| formula | symmetry | theory | remark | energy of mixing ΔE$_{mix}$ (reference states: FePd$_2$Se$_2$ and FePd$_2$S$_2$, both in space group Ibam) [meV per atom] |
|---|---|---|---|---|
| Fe$_2$Pd$_4$SSe$_3$ | Cm | HSE06 hybrid DFT | doubtful: it includes the strain energy of another functional's geometry | 130.4 |